Simulation summary

Compound & Space group & System & Method & Remark & Result & experimental value \\
\hline
Ba1 In2 Te4 & Cccm, orthorhombic & - & r2SCAN+rVV10 and r2SCAN & - & main Raman peak position 131 1/cm; strongest Raman peak area as % of total spectral area 53; absolute Raman efficiency of the dominant peak 13000 ×10⁻⁹ per cm per sr; total Raman efficiency S_tot 26000 ×10⁻⁹ per cm per sr; mean ε∞ 7.47 & - \\
ordered SnSe0.5S1.5 & Cm, monoclinic & - & r2SCAN+SOC & The undoped crystal's own electrons and holes change the coefficient by 10 μV/K or more up to 10¹⁸ per cm³ at 900 K, and the second set's often at heavier doping and lower temperature too. Those values hang on the gap, and on giving electrons and holes the same relaxation time. r2SCAN usually makes a gap too narrow. HSE06 gives these bands a gap of 1.79 eV & undoped Seebeck coefficient α at 900 K (scattering rate ∝ DOS) -716 uV/K & - \\
strontium gallate (SrGa2O4) & P2_1/c, monoclinic & - & DFT-r2SCAN & - & rms atomic displacement of strontium per Cartesian direction at 298 K 0.093 Å; rms atomic displacement of gallium per Cartesian direction at 298 K 0.079 Å; rms atomic displacement of oxygen per Cartesian direction at 298 K 0.103 Å & - \\
HoAs & Fm-3m & - & DFT-r2SCAN & - & E_form -1.8 eV atom⁻¹ & formation enthalpy = -72 kcal/mol (298 K) \\
Ba1 Bi6 O20 P4 & P-1, triclinic & holes & r2SCAN+SOC & - & (PF/τ)_max (300 K) 7.8 ×10¹⁰ W/(m K² s); (PF/τ)_max (600 K) 11 ×10¹⁰ W/(m K² s); (PF/τ)_max (900 K) 12 ×10¹⁰ W/(m K² s) & - \\
Ba5 Cd2 O2 Sb4 & C2/m, monoclinic & conduction-band electrons & HSE06+SOC & - & Seebeck coefficient S at T = 300 K and doping concentration 1e+18 cm⁻³ -442 uV/K; Seebeck coefficient S at T = 300 K and doping concentration 1e+19 cm⁻³ -252 uV/K; Seebeck coefficient S at T = 300 K and doping concentration 1e+20 cm⁻³ -91 uV/K & - \\
Al2 Ga1 O12 P3 & C2, monoclinic & holes & HSE06+SOC & The holes are so heavy that they may hop rather than move in bands, which the calculation assumes & Seebeck coefficient S at T = 600 K and doping concentration 1e+18 cm⁻³ 836 uV/K; Seebeck coefficient S at T = 600 K and doping concentration 1e+19 cm⁻³ 638 uV/K; Seebeck coefficient S at T = 600 K and doping concentration 1e+20 cm⁻³ 440 uV/K; Seebeck coefficient S at T = 600 K and doping concentration 1e+21 cm⁻³ 241 uV/K & - \\
C1 Nd1 Rh3 & Pm-3m, cubic & conduction-band electrons & DFT-HSE06 & - & Seebeck coefficient S at T = 900 K and doping concentration 1e+18 cm⁻³ -9 uV/K; Seebeck coefficient S at T = 900 K and doping concentration 1e+19 cm⁻³ -9 uV/K; Seebeck coefficient S at T = 900 K and doping concentration 1e+20 cm⁻³ -10 uV/K; Seebeck coefficient S at T = 900 K and doping concentration 1e+21 cm⁻³ -15 uV/K & - \\
Co1 O4 V1 & C2/m, monoclinic & at 300 kelvin & r2SCAN+U & - & third-order force as a percentage of the second-order force for classical thermal displacements 13; four-phonon scattering as a percentage of all scattering of heat-carrying phonons 4; percentage of lattice thermal conductivity from wave-like tunnelling 2 & - \\
Ba7 F8 In2 Se6 & C2/m, monoclinic & - & DFT-r2SCAN & - & E_form -3.0 eV atom⁻¹ & - \\
CaBiO(PO4) & P-1 & at 600 K & DFT-r2SCAN & - & median free path of the heat carriers 10 nm; median group velocity of heat-carrying phonons 2.4 km s⁻¹; median relaxation time of heat-carrying phonons 3.9 ps & - \\
B1 Be2 H1 O4 & Pbca, orthorhombic & conduction-band electrons & HSE06+SOC & - & Seebeck coefficient S at T = 900 K and doping concentration 1e+18 cm⁻³ -561 uV/K; Seebeck coefficient S at T = 900 K and doping concentration 1e+19 cm⁻³ -364 uV/K; Seebeck coefficient S at T = 900 K and doping concentration 1e+20 cm⁻³ -181 uV/K & - \\
Ca2Bi2O2S3 & C2/m & - & r2SCAN+SOC & - & undoped Seebeck coefficient α at 900 K (scattering rate ∝ DOS) 354 uV/K & - \\
Ca2 O6 Ta1 V1 & P-1, triclinic & - & r2SCAN+U & without LO-TO splitting & ω_max(Γ) 864 1/cm & - \\
Ge1 Zr2 & P-62m, hexagonal & - & DFT-r2SCAN & without LO-TO splitting & ω_max(Γ) 276 1/cm & - \\
calcium molybdate (CaMoO4) & C2/m, monoclinic & holes & r2SCAN+SOC & The holes are so heavy that they may hop rather than move in bands, which the calculation assumes & Seebeck coefficient S at T = 300 K and doping concentration 1e+18 cm⁻³ 758 uV/K; Seebeck coefficient S at T = 300 K and doping concentration 1e+19 cm⁻³ 560 uV/K; Seebeck coefficient S at T = 300 K and doping concentration 1e+20 cm⁻³ 362 uV/K; Seebeck coefficient S at T = 300 K and doping concentration 1e+21 cm⁻³ 166 uV/K & - \\
Li1 O6 Ru1 Sr3 & R-3c, rhombohedral & - & r2SCAN and HSE06 & - & frequency of the most intense IR-active phonon 560 1/cm; infrared intensity IIR of the strongest IR-active phonon 1943 km/mol; ΣI_IR 9430 km/mol; highest polar LO phonon frequency 687 1/cm & - \\
F7 Mo1 Sr1 & P2_1, monoclinic & - & r2SCAN+U and HSE06 & - & static k value 9 & - \\
B7 Br1 Mg3 O13 & F-43c, cubic & - & DFT-r2SCAN & - & phonon cut-off frequency ν_max 1294 1/cm; highest Γ-point LO phonon wavenumber 1269 1/cm; ⟨ωph⟩ 621 1/cm; θD (from mean phonon frequency) 1192 K; widest phononic band gap 0 1/cm; vibrational zero-point energy 115.6 meV/atom & - \\
Ag3 Mg2 O6 Ru1 & C2/m, monoclinic & - & DFT-r2SCAN & has imaginary modes & lowest phonon frequency ω_min (imaginary shown as negative) -80 1/cm; phonon cut-off frequency ν_max 626 1/cm & - \\
Ba2 Ga1 In1 S5 & Cmc2_1, orthorhombic & - & r2SCAN+rVV10 and r2SCAN & - & electron Fröhlich coupling constant 2.27; e⁻ polaron binding energy 63 meV; polaronic electron mass 0.98 m_e; hole Fröhlich parameter αh 2.89; Eb (hole polaron) 82 meV; h⁺ polaron eff. mass 2.3 m_e & - \\
CdCN3H6I3 & Cc, monoclinic & conduction-band electrons & HSE06+SOC & - & (PF/τ)_max (300 K) 4.4 ×10¹⁰ W/(m K² s); (PF/τ)_max (600 K) 12 ×10¹⁰ W/(m K² s); (PF/τ)_max (900 K) 20 ×10¹⁰ W/(m K² s) & - \\
Ta2Co & I4/mcm & - & DFT-r2SCAN & - & resistivity ρ at 300 K 48 micro-ohm cm & - \\
N8 Si1 Ti7 & Fm-3m, cubic & - & DFT-r2SCAN & - & unscreened plasma energy ħω_pl 5.4 eV; rms electron speed at EF 0.46 ×10⁶ m/s; ω_log 30 meV; ħω̄_2 38 meV; product λ⟨ω²⟩ of electron-phonon coupling strength and mean-square phonon energy 1200 meV²; λ-weighted median phonon energy 26 meV & - \\
Ag1 Ca1 Sb1 & Pnma, orthorhombic & holes & r2SCAN+SOC & The undoped crystal's own electrons and holes change the coefficient by 10 μV/K or more up to 10¹⁸ per cm³ at 300 K, up to 10¹⁹ at 600 K and up to 10¹⁹ at 900 K, and the second set's often at heavier doping and lower temperature too. Those values hang on the gap, and on giving electrons and holes the same relaxation time. r2SCAN usually makes a gap too narrow. HSE06 gives these bands a gap of 0.33 eV & (PF/τ)_max (300 K) 2.0 ×10¹⁰ W/(m K² s); (PF/τ)_max (600 K) 6.7 ×10¹⁰ W/(m K² s); (PF/τ)_max (900 K) 14 ×10¹⁰ W/(m K² s) & - \\
Be2 Se3 Zn1 & Cc, monoclinic & Zn 2p3/2 XPS peak & DFT-HSE06 & - & binding energy relative to the valence band maximum 1018.22 eV & - \\
SrCaO2 & R-3m & holes & r2SCAN+SOC & - & (PF/τ)_max (300 K) 25 ×10¹⁰ W/(m K² s); (PF/τ)_max (600 K) 76 ×10¹⁰ W/(m K² s); (PF/τ)_max (900 K) 110 ×10¹⁰ W/(m K² s) & - \\
As4 Ca5 & Cmce, orthorhombic & holes & r2SCAN+SOC & The undoped crystal's own electrons and holes change the coefficient by 10 μV/K or more up to 10¹⁹ per cm³ at 600 K and up to 10²⁰ at 900 K, and the second set's often at heavier doping and lower temperature too. Those values, of which some even have their sign reversed, hang on the gap, and on giving electrons and holes the same relaxation time. r2SCAN usually makes a gap too narrow. HSE06 gives these bands a gap of 0.80 eV & (PF/τ)_max (300 K) 4.6 ×10¹⁰ W/(m K² s); (PF/τ)_max (600 K) 11 ×10¹⁰ W/(m K² s); (PF/τ)_max (900 K) 16 ×10¹⁰ W/(m K² s) & - \\
Li6 Nb2 O7 & P-1, triclinic & - & DFT-r2SCAN & - & E_form -2.4 eV atom⁻¹ & - \\
gallium phosphite (Ga2(HPO3)3) & P6_3/m, hexagonal & at 300 kelvin & DFT-r2SCAN & - & median free path of the heat carriers 32 nm; median group velocity of heat-carrying phonons 2.7 km s⁻¹; median relaxation time of heat-carrying phonons 9.1 ps & - \\
Al2 Ca1 Si2 & P-3m1, trigonal & conduction-band electrons & HSE06+SOC & - & Seebeck coefficient S at T = 600 K and doping concentration 1e+18 cm⁻³ -50 uV/K; Seebeck coefficient S at T = 600 K and doping concentration 1e+19 cm⁻³ -54 uV/K; Seebeck coefficient S at T = 600 K and doping concentration 1e+20 cm⁻³ -79 uV/K; Seebeck coefficient S at T = 600 K and doping concentration 1e+21 cm⁻³ -52 uV/K & - \\
F1 K5 La4 O16 Si4 & I-4, tetragonal & - & DFT-r2SCAN & - & stiffness coefficient c11 160 GPa; stiffness coefficient c12 63.3 GPa; stiffness coefficient c13 57.4 GPa; stiffness coefficient c33 155 GPa; stiffness coefficient c44 37.9 GPa; stiffness coefficient c66 32.9 GPa & - \\